First-principles data

An O atom (bonded to 1 In and 2 Ga; 2.91 Å from the defect) (the lower in coupling of 2 such) at an O vacancy (charge +2; the missing O was bonded to 1 In and 2 Ga; nearest metals In at 1.9 Å, Ga at 2.0 Å, Ga at 2.6 Å, Ga at 2.7 Å and In at 3.3 Å) in amorphous ternary oxide containing indium and gallium in a mole ratio of 1 to 5 was studied in LAK on r²SCAN geometries (remark: such values missed their lab check; a learned potential made the glass; includes a lasting rearrangement of the glass; the sign means little, as η is near 1), where its quadrupole coupling C_Q of ¹⁷O equals -3.74 MHz.

Within PBEsol on rescaled r²SCAN geometries, the Ni-H pair (Ni on Cu's site and interstitial H) in Cu (Fm-3m) (108-site supercell, 3.14 Å apart, sharing 3 host neighbours, H beside 6 Cu) (remark: not checked against measurements) is found to have a binding energy (positive if they attract) of -0.026 eV.

Within DD-r²SCAN, Si on Hf's site next to a vacancy of O in monoclinic HfO2 (P21/c) (on the O site with 3 Hf neighbours at a mean 2.08 Å, net spin 1 μB at charge +1 and 0 μB at charge 0, in a metastable form at charge +1) (remark: one charge is never the lowest (negative U); such barriers missed their lab check, and real ones can be far lower) is found to have a classical capture barrier from the configuration-coordinate curves (electron capture at charge +1) of 0.28 eV and a Marcus capture barrier (electron capture at charge +1) of 0.21 eV.

Within RPBE//rev-vdW-DF2, SiCl2N(CH3)2* → SiClN(CH3)2* + Cl* on the Sc/Si-terminated ScSi(010) surface (lattice constants c < a < b) (remark: the saddle has no imaginary mode on a rigid slab) is found to have an activation barrier from the adsorbed reactant of 0.01 eV.

The 6 Ga atoms in amorphous In-Ga-Zn oxide (In:Ga:Zn = 10:1:1) (defect-free, quenched sample 6) was studied in r2SCAN meta-GGA (remark: not checked against measurements; a learned potential made the glass), where its standard deviation over atoms of the initial-state Ga 1s shift equals 0.19 eV, its lowest initial-state Ga 1s binding-energy shift (relative to their mean) equals -0.28 eV and its highest initial-state Ga 1s binding-energy shift (relative to their mean) equals 0.29 eV.

the aqueous cleavage of the Si-Si bond of Si(SiH3)F2-SiH3 (a cluster model of silicon) by H3PO4 (3 further explicit waters, etchant at 1 mol/L, associative path) was studied in r²SCAN-D4/SMD//B3LYP-D4 (remark: this method missed its lab check), where its Gibbs energy of the intermediate relative to the separated reactants (adduct, 25 °C) equals 17.3 kJ/mol.

a free-standing (010) slab of monoclinic (P21/c) Hf0.5Zr0.5O2 with 5 cation layers (alternating Hf/Zr atomic layers, clean surfaces) was studied in r²SCAN+rVV10 (remark: not checked against measurements), where its surface stress along the cell's 5.11 Å edge (positive if tensile) equals 0.31 N/m and its surface stress perpendicular to the cell's 5.11 Å edge (positive if tensile) equals 4.89 N/m.

Within r2SCAN meta-GGA, an O atom (bonded to 4 Zn; 3.15 Å from the defect) at an O vacancy holding one H (charge -1; as H on metal; the missing O was bonded to 5 Zn; nearest metals Zn at 2.0 Å, Zn at 2.0 Å, Zn at 2.2 Å, Zn at 2.4 Å and Zn at 2.5 Å) in amorphous ternary oxide containing gallium and zinc in a mole ratio of 1 to 5 (remark: not checked against measurements; a learned potential made the glass; it may ionize in a larger cell; metals trap two of the electrons, and in HSE06 such forms are almost never as stable as charge +1; without the cell's charged background, about 0.2 eV higher per unit of positive charge; with the core hole its sign may differ) is found to have an initial-state O 1s binding-energy shift (relative to its element's mean in the defect-free film) of -0.40 eV and an initial-state O 1s binding-energy shift (relative to the same atom without the defect) of 0.14 eV.

a shorted capacitor of wurtzite AlN (0001) between WSi2(110) electrodes (8 cation planes thick, tetragonal WSi2 strained to fit the film, abrupt single-domain model, polarized from bottom to top, with one N vacancy in the outermost layer at the top interface, one per 75 Å², neutral cell) was studied in PBEsol on r²SCAN+rVV10 geometries (remark: not checked against measurements; an electrode reconstructed), where its vacancy formation energy (relative to N2 at 0 K, uncorrected) equals 3.12 eV.

Within r2SCAN meta-GGA, a Zn atom (bonded to 4 O; 2.82 Å from the defect) at interstitial H (charge -1; as a hydroxyl; nearest metals Ga at 2.4 Å, Zn at 2.5 Å, Ga at 2.7 Å, Zn at 2.8 Å and Ga at 2.9 Å) in amorphous ternary oxide containing gallium and zinc in a mole ratio of 2 to 1 (remark: such values missed their lab check; a learned potential made the glass; metals trap two of the electrons; includes a lasting rearrangement of the glass) is found to have a quadrupole coupling C_Q of ⁶⁷Zn of 32.7 MHz and a field-gradient asymmetry η of 0.23.

gaseous Ru(allyl)2(cod) (name: bis(allyl)(1,5-cyclooctadiene)ruthenium) was studied in binary-encounter-Bethe (BEB) theory on G0W0 levels//ωB97X-D3(BJ) (remark: not checked against measurements), where its total electron-impact ionization cross section at 8 eV equals 0.138 Å², its total electron-impact ionization cross section at 10 eV equals 1.92 Å², its total electron-impact ionization cross section at 12 eV equals 4.56 Å², its total electron-impact ionization cross section at 15 eV equals 10.2 Å², its total electron-impact ionization cross section at 20 eV equals 20.4 Å² and its total electron-impact ionization cross section at 30 eV equals 34.7 Å².

Dissolved Sb in TiN (Fm-3m) (rich limits set by the pure elements or spontaneous vacancies, ignoring other compounds) was studied in RPBE on r²SCAN geometries (remark: the same calculation in r2SCAN missed its lab check), where its equilibrium activation energy of diffusion by Ti vacancies, from its most stable site (Ti-rich) equals 4.81 eV, its equilibrium activation energy of diffusion by N vacancies, from its most stable site (Ti-rich) equals 3.61 eV, its equilibrium activation energy of diffusion by Ti vacancies, from its most stable site (N-rich) equals 3.04 eV and its equilibrium activation energy of diffusion by N vacancies, from its most stable site (N-rich) equals 8.90 eV.

Within rev-vdW-DF2, the reaction Ir(hfac)(CO)2* + O* → Ir(CF3C(O)CC(CF3)O)(CO)2* + OH* on Ir(100) (hfac: hexafluoroacetylacetonate) (remark: this method puts whole depositions too far uphill) is found to have a reaction energy (each species adsorbed separately) of -0.45 eV.

Within optB86b-vdW on r²SCAN geometries, vacancy-assisted Si migration in Al2Au (Fm-3m) (replacing aluminum, with an aluminum-site vacancy as its partner) (remark: the same calculation in r2SCAN missed its lab check) is found to have an activation energy of diffusion at a fixed vacancy concentration of 0.86 eV.

Within r²SCAN+rVV10, hexafluoroacetylacetone (enol) adsorbed on fluorinated rutile SnO2(110), with 4.7 terminal F and 4.7 bridging F per nm² (adsorbed as the whole molecule, 0.78 per square nanometre) (remark: the gap nearly closes, so it's sensitive to the cell and method) is found to have a deformation energy of the surface of 0.07 eV, a deformation energy of the adsorbate of 0.06 eV, an interaction energy of the deformed adsorbate and surface of -0.83 eV and a nonlocal dispersion term of the adsorption energy of -0.38 eV.

Within r2SCAN meta-GGA, a complex of an As-on-Ga antisite and a B dopant on a Ga site in cubic GaAs (in the q = +2 charge state) is found to have a Bader charge of As (one atom 1.3 Å from the defect's centre) of -0.30 e, a Bader charge of As (one atom 2.0 Å from the defect's centre) of 0.06 e, a Bader charge of As (mean over 2 atoms 2.9 Å from the defect's centre) of -0.52 e, a Bader charge of As (mean over 2 atoms 3.2 Å from the defect's centre) of -0.42 e, a Bader charge of Ga (mean over 2 atoms 3.4 Å from the defect's centre) of 0.66 e and a Bader charge of As (one atom 3.9 Å from the defect's centre) of -0.53 e.

The reaction O-AlMe2* + O3 → O-AlMe(OOOMe)* (oxidant's insertion; following O-H* + AlMe3 → O-AlMe2* + CH4; the grafted Al is bonded to one O and one OH of the surface) on α-cristobalite SiO2(101) terminated by 4.9 non-geminal single silanol groups per nm² (1.63 nm² surface cell) was studied in r²SCAN+rVV10 (remark: not checked against measurements; a barrierless path may exist; a lower path may exist; one determinant describes ozone poorly; the surface has already gained unpaired spins), where its activation barrier (from the adsorbed state) equals 0.05 eV and its overall barrier (largest rise from any state to a later one) equals 0.05 eV.

an individual Cr atom on an uncovered TaC(100) substrate was studied in rev-vdW-DF2 (remark: the same calculation in r2SCAN+rVV10 missed its lab check on metal adatoms), where its adsorption energy from the free atom (negative if bound) equals -2.207 eV.

the reaction CoCp(CO)2* → Co(cyclo[CCHCHCHCH])(CO)2* + H* on Co/Si-terminated CoSi(100) precovered with 14.1 Si per nm² (1.56 nm² cell) was studied in harmonic transition-state theory on optB88-vdW//rev-vdW-DF2 (remark: the same calculation in rev-vdW-DF2 missed its lab check on clean surfaces' barriers; the surface itself rearranges; the barrier may be too high, as the path starts above the reactants' lowest state; may be too fast, as any rise to the separated fragments isn't counted), where its log10 of the forward rate constant in s⁻¹ (200 °C) equals 0.4, its log10 of the forward rate constant in s⁻¹ (300 °C) equals 2.8 and its log10 of the forward rate constant in s⁻¹ (400 °C) equals 4.5.

A Zn atom (bonded to 4 O; 2.77 Å from the defect) at interstitial H (charge -1; as a hydroxyl; nearest metals Zn at 2.5 Å, Zn at 2.6 Å, Zn at 2.7 Å, Zn at 2.8 Å and Zn at 2.9 Å) in amorphous In-Zn oxide (In:Zn = 1:2) was studied in HSE06 on r²SCAN geometries (remark: such values missed their lab check; a learned potential made the glass; it may ionize in a larger cell; metals trap two of the electrons, and in HSE06 such forms are almost never as stable as charge +1; includes a lasting rearrangement of the glass), where its quadrupole coupling C_Q of ⁶⁷Zn equals 15.0 MHz.

The reaction N(surface) + 3 HF(g) → 3 F(surface) + NH3(g) on AlN(10-10) terminated by one F per top Al and one H per top N, with 4.3 N/nm² substituted by 3 F apiece (0.93 nm² surface cell) was studied in RPBE//r²SCAN+rVV10 (remark: not checked against measurements; a rebuilt layer, which a real surface needn't reach), where its mean reaction energy (from zero up to this coverage) equals -2.45 eV.

Within RPBE, Si-site Sn at the symmetric tilt grain boundary with (112) boundary plane and [1-10] tilt axis in C11b WSi2 (1 solute atom per 0.82 nm²) (remark: not checked against measurements; the solute relaxes over 1 Å off that site) is found to have a segregation energy from a substitutional site in bulk WSi2 (negative if bound) (most stable site) of -1.00 eV.

The ligand transfer F* + SiF3Cl → Cl* + SiF4, which hands Cl to a top Ga atom (originally bonded to 3 F and 2 O) on F-terminated β-Ga2O3(010) (11.6 F/nm²) (1.37 nm² surface cell) was studied in ωB97M-V//r²SCAN+rVV10 (remark: not checked against measurements; the ligand ends on another atom; the surface is metastable, as it has a lower form), where its reaction energy (from the most strongly bound state found to the separated products) equals 0.67 eV.

Within B3LYP-D4/C-PCM, the first transition state in the aqueous cleavage of the Sn-O bond of Sn(CH3)(OH)2-OSn(OH)2CH3 (a cluster model of a tin-oxo resist) by HCl (3 further explicit waters, etchant at 1 mol/L, its parts already together, a path on which the metal first binds the new group; at this point: Sn-Cl forms) is found to have a Sn-O distance (bond to the leaving group) of 2.052 Å, a magnitude of the imaginary frequency of 43 cm-1, a Sn-Cl distance (forming bond) of 3.243 Å and an angle between the forming bond and the bond to the leaving group of 141 degrees.

the aqueous cleavage of the Si-O bond of Si(OSiH3)(OH)2-OSiH3 (a cluster model of SiO2) by H3PO4 (no further explicit waters, etchant at 1 mol/L, an alternative to the lowest path found, associative path) was studied in PBE0-D3(BJ)/SMD//B3LYP-D4 (remark: this method missed its lab check), where its Gibbs energy barrier at 25 °C (largest rise from the reactants or any minimum reached first) equals 77.8 kJ/mol.

A complex of a substitutional In dopant and a substitutional P dopant in α-Ge (at the measured lattice, charge 0, atom: In with 1 P at 2.56 Å and 3 Ge at 2.56 Å, part of the defect) was studied in HSE06 ΔSCF on r²SCAN geometries (remark: such values missed their lab check, which had only other elements; one k-point can split like atoms by about 0.3 eV), where its core-level In 3d binding-energy shift (relative to In on Ge's site at charge -1) equals 0.54 eV.

Ge dangling bond with two Ge and one O back bonds near the Ge(001)/Al2O3 interface (0.3 Å into the Ge from interface 2, the lower (001) face of Ge against Al2O3, total charge 0, reaction: Ge-H + H′2 → Ge-H′ + HH′) was studied in r2SCAN meta-GGA (remark: one path at one site in one model; more than one step, with one saddle converged; not checked against measurements), where its forward barrier equals 1.68 eV and its reverse barrier equals 1.68 eV.

A complex of a C-on-Si antisite and an O dopant on a C site in 4H-SiC (P63mc) (4H polytype, charge +1, spin 1/2, on the hexagonal site of C and the quasi-cubic site of Si, about Cs symmetry, nucleus: Si with 4 C at 1.88 to 1.91 Å, 2.68 Å from the atom with the most spin) was studied in HSE06 hybrid DFT (remark: the isotropic part lacks core polarization), where its isotropic ²⁹Si hyperfine coupling a equals -58.2 MHz and its axial ²⁹Si hyperfine coupling b (A∥ = a + 2b) equals -4.15 MHz.

the reaction SiHC(CH3)(NCH3)2* → Me-amd* + SiH* on Ni/Si-terminated NiSi(010) (axes b < a < c) (Me-amd: N,N'-dimethylacetamidinate) was studied in harmonic transition-state theory on RPBE//rev-vdW-DF2, where its log10 of the forward rate constant in s⁻¹ (200 °C) equals 9.7, its log10 of the forward rate constant in s⁻¹ (300 °C) equals 10.4, its log10 of the forward rate constant in s⁻¹ (400 °C) equals 10.8 and its log10 of the backward rate constant in s⁻¹ (300 °C, per site at unit coverages) equals -1.3.

An In atom (bonded to 7 O; 3.64 Å from the defect) at an O vacancy with one H 2.8 Å away (charge -1; as H on metal; the missing O was bonded to 2 In and 2 Ga; the metals nearest to the vacant site are In at 1.8 Å, Ga at 1.9 Å, In at 2.2 Å, Ga at 2.5 Å and Ga at 3.6 Å) in amorphous In-Ga oxide (In:Ga = 2:1) was studied in HSE06 on r²SCAN geometries (remark: such values missed their lab check, which had only other elements; a learned potential made the glass; metals trap two of the electrons, and in HSE06 such forms are almost never as stable as charge +1; includes a lasting rearrangement of the glass), where its quadrupole coupling C_Q of ¹¹⁵In equals -243 MHz.

Within ωB97M-V//ωB97X-D3(BJ), the oxidative addition Pt(CH3)2(g) + H2S(g) → PtH(CH3)2(SH)(g) is found to have a Eckart tunneling factor at the highest transition state (100 °C) of 1, a Eckart tunneling factor at the highest transition state (200 °C) of 1, a Eckart tunneling factor at the highest transition state (300 °C) of 1 and a Eckart tunneling factor at the highest transition state (400 °C) of 1.

Fe on B's site in cubic BAs (F-43m) (in its lowest form at each charge) was studied in HSE06 hybrid DFT (remark: not checked against measurements), where its change in formation energy at a hydrostatic volume change of -1.5% (charge -1, Fermi level at the valence band top) equals 211 meV, its change in formation energy at a hydrostatic volume change of +1.5% (charge -1, Fermi level at the valence band top) equals -207 meV, its change in formation energy at -2% biaxial strain in the (001) plane in the most favourable orientation (charge -1, Fermi level at the valence band top) equals 259 meV, its change in formation energy at +2% biaxial strain in the (001) plane in the most favourable orientation (charge -1, Fermi level at the valence band top) equals -656 meV, its change in formation energy at -1% strain under uniaxial stress along [110] in the most favourable orientation (charge -1, Fermi level at the valence band top) equals 20 meV and its change in formation energy at +1% strain under uniaxial stress along [110] in the most favourable orientation (charge -1, Fermi level at the valence band top) equals -160 meV.